First-principles data

When Li6Ag3Sn (P4/mmm) is calculated with r2SCAN meta-GGA, the atomic volume is 16.8 Å^3/atom.